CoIrSb2Te2 (space group P21) | DFT-HSE06 | enthalpy of formation: -0.39 eV atom⁻¹